## zinc-blende Si0.5Ge0.5 (No. 216)
SevenNet-l3i5 (machine-learned potential) results
Hill-averaged shear modulus GH: 39.84 GPa
E_VRH: 102.3 GPa
ΔH_mix from the Fd-3m end members Si and Ge: 23.45 meV atom⁻¹
Poisson's ratio (Hill): 0.284
longitudinal sound velocity vl (polycrystalline): 5.881 km/s
S-wave velocity of the polycrystalline material: 3.228 km/s

## cubic SrSnO3 (Pm-3m)
revPBE results
Hill-averaged shear modulus GH: 88.08 GPa
E_VRH: 214.8 GPa
elastic stiffness coefficient c11: 262.7 GPa
elastic stiffness coefficient c12: 60.07 GPa
elastic stiffness coefficient c44: 80.21 GPa
Poisson's ratio (Hill): 0.220